Simulation summary

RPBE run on GaAs in F-43m, in shear on (110) along [1-10], other stresses relaxed finished: true shear stress (at 21% shear strain) = 5.01 GPa, true shear stress (at 24.5% shear strain) = 5.51 GPa, true shear stress (at 28% shear strain) = 5.85 GPa, true shear stress (at 31.5% shear strain) = 6.02 GPa, true shear stress (at 35% shear strain) = 6.02 GPa, true shear stress (at 38.5% shear strain) = 5.99 GPa
GGA-PBEsol run on AlN in P63mc, wurtzite structure, in shear on (11-22) along [-1-123], other stresses relaxed finished: true shear stress (at 1.4% shear strain) = 1.77 GPa, true shear stress (at 3.5% shear strain) = 4.41 GPa, true shear stress (at 7% shear strain) = 8.63 GPa, true shear stress (at 10.5% shear strain) = 12.4 GPa, true shear stress (at 14% shear strain) = 15.4 GPa, true shear stress (at 17.5% shear strain) = 17.6 GPa
r²SCAN run on molybdenum in Im-3m, relaxed (112)[-1-11] shear, constant hydrostatic P = 4 GPa, stress and strain measured from the pressurized state finished: true shear stress (at 19.2% shear strain) = 16.9 GPa, true shear stress (at 21% shear strain) = 16.2 GPa
r²SCAN run on zinc oxide in P63mc, WZ, (10-11)[-12-10] shear loading, other σij = 0 finished: true shear stress (at 31.5% shear strain) = 5.59 GPa
RPBE run on platinum in Fm-3m, under (001)[110] shear, all other stress components relaxed (remark: sensitive to the electronic smearing; past the first instability in r2SCAN) finished: true shear stress (at 21% shear strain) = 3.87 GPa
r²SCAN run on tungsten disilicide in I4/mmm, C11b structure, (110)[1-11] shear at a constant hydrostatic pressure of 4 GPa, other stress components relaxed, stress and strain relative to the hydrostatic state finished: true shear stress (at 21% shear strain) = 31.5 GPa, true shear stress (at 24.5% shear strain) = 32.3 GPa, true shear stress (at 28% shear strain) = 31.5 GPa
r²SCAN run on carbon in Fd-3m, ordered alloy with N substituting for 1 of 16 C atoms, R3m C15N cell, zero net charge, (111)[11-2] shear deformation with all other strains free to relax (remark: the cell distorts with no load, and only one orientation of that was followed) finished: true shear stress (at 1.4% shear strain) = 6.44 GPa, true shear stress (at 3.5% shear strain) = 15.7 GPa, true shear stress (at 5.2% shear strain) = 22.9 GPa, true shear stress (at 6.1% shear strain) = 26.2 GPa, true shear stress (at 7% shear strain) = 29.4 GPa, true shear stress (at 8.8% shear strain) = 34.6 GPa
RPBE run on La2O3 in P-3m1, A-type structure, in shear on (0001) along [-12-10], other stresses relaxed (remark: the indices depend on the axes' setting, which may be turned 180° about c from the usual one) finished: true shear stress (at 1.4% shear strain) = 0.24 GPa, true shear stress (at 3.5% shear strain) = 0.62 GPa, true shear stress (at 7% shear strain) = 1.29 GPa, true shear stress (at 10.5% shear strain) = 1.97 GPa, true shear stress (at 14% shear strain) = 2.53 GPa, true shear stress (at 17.5% shear strain) = 2.92 GPa